Computed values

Compound  Symmetry  Case  Method  Theoretical widest band gap in the vicinity of the Fermi level [eV]  Theoretical energy of the lowest unoccupied state relative to the highest occupied state [eV]
SrMg2CS  P3m1  neutral S interstitial, 30-atom cell  HSE06@PBE  1.814  1.814